With r2SCAN, we obtain for tetragonal SrNbIr [P4/nmm] a computed band gap of 0.00 eV.